{"compound": "Cs3SO4Br", "space_group": "P-43m", "method": "r2SCAN+rVV10", "cell volume per atom [A^3/atom]": 29.8}